{"formula": "AgGa₅S₈", "sg": "P4̄2m, tetragonal", "xc": "HSE", "theoretical least direct gap [eV]": 2.60, "theoretical band gap with spin-orbit coupling [eV]": 2.34}
{"formula": "CaMg₂Cd₆", "sg": "Immm, orthorhombic", "xc": "r²SCAN+rVV10", "volume [Å³/atom]": 23}
{"formula": "TiNi₈Zn₃", "sg": "Pmma, orthorhombic", "xc": "r²SCAN", "volume [Å³/atom]": 11}
{"formula": "AgInGeS₄", "sg": "I4̄, tetragonal", "xc": "HSE", "theoretical least direct gap [eV]": 2.62}
{"formula": "Y2GaSn", "sg": "P21/m", "case": "(20-1) surface", "xc": "r²SCAN", "surface energy [J/m2]": 1.1}
{"formula": "Sr2Nb2O7", "sg": "Pnma", "case": "no spin", "xc": "r²SCAN", "density [g/cm³]": 5.12, "cohesive energy [eV/atom]": 6.50, "experiment": "Sr2Nb2O7 (Cmc21): density = 5.1 g/cm³ (X-ray density)"}
{"formula": "CaY₂V₂Si₃O₁₂", "sg": "I4₁/acd, tetragonal", "xc": "r²SCAN", "formation energy [eV/atom]": -3.2}
{"formula": "half-Heusler LiMgSb", "sg": "F-43m", "xc": "r²SCAN+rVV10", "shear modulus [GPa]": 30, "Young's modulus [GPa]": 72}
{"formula": "CuMgZnTe₃", "sg": "C2/m, monoclinic", "xc": "r²SCAN+rVV10", "volume [Å³/atom]": 28}
{"formula": "Sr₇Ag₂₄BeF₄₈", "sg": "Cm, monoclinic", "xc": "HSE", "theoretical band gap [eV]": 0.5}
{"formula": "NaIr₂Si₂", "sg": "I4/mmm, tetragonal", "case": "(100) slab, slab: large", "xc": "r²SCAN", "adsorption energy of CO by r2SCAN [eV]": -2.41}
{"formula": "Ca₂MgPd₁₃Si₂", "sg": "P4/mmm, tetragonal", "case": "(113) slab", "xc": "r²SCAN", "surface energy [J/m2]": 1.4}
{"formula": "KY2CuSe4", "sg": "Cmcm", "xc": "r²SCAN+rVV10", "shear modulus [GPa]": 29, "Young's modulus [GPa]": 74}
{"formula": "Hf₂(OH)₂C", "sg": "R3̄m, rhombohedral", "case": "(0001) slab", "xc": "r²SCAN+D4", "surface energy [J/m2]": 0.2}
{"formula": "Ti₄Nb₂ZnSb", "sg": "Pmmm, orthorhombic", "xc": "r²SCAN+rVV10", "volume [Å³/atom]": 17}
{"formula": "BiTi₂O₄", "sg": "C2/c, monoclinic", "xc": "r²SCAN", "formation energy [eV/atom]": -2.8}